First-principles data

According to r2SCAN+U, the (311) surface of murdochite-type Ni6MnO8 (Fm-3m) (remark: may be polar) has a surface formation energy of 1.9 J/m^2. At the r2SCAN+DMFT at 600 K with a fixed double counting, paramagnetic level, NaCu3Ni4O12 (#204) (double counting: fixed, bands: r2scan, kelvin: 600) shows a theoretical paramagnetic-phase band gap from dynamical mean-field theory of 0.0 eV, a DMFT quasiparticle mass enhancement m*/m_b of 1.48, a DMFT Sommerfeld coefficient C_el/T per formula unit of 29.8 mJ/(mol K²), a DMFT long-time local moment along one axis in the paramagnetic state, maximum over sites of 0.27 Bohr magnetons and a maximum instantaneous local moment along a single axis (DMFT) of 1.23 Bohr magnetons. At the r2SCAN meta-GGA level, LaCoC2 (Amm2) shows a K_0 of 155 GPa. According to HSE06 hybrid DFT, C3N4 (P63/m) has a theoretical electronic band gap of 4.9 eV.